Simulation summary

monoclinic Cd<sub>2</sub>ZnHgSe<sub>2</sub>Te<sub>2</sub> in Cm by MACE-MPA-0+D3(BJ) (machine-learned potential) -> VRH shear modulus G 12.27 GPa, isotropic Young's modulus in the Voigt–Reuss–Hill (VRH) scheme 33.54 GPa, largest normal-mode wavenumber at the simulation cell's Brillouin-zone center 202.4 cm⁻¹, energy relative to the composition-weighted average of CdZnSeTe and CdHgSeTe in their R3m forms -2.802 meV atom⁻¹, isotropic Poisson ratio (VRH) 0.367, polycrystalline longitudinal elastic wave velocity v<sub>l</sub> 3.080 km/s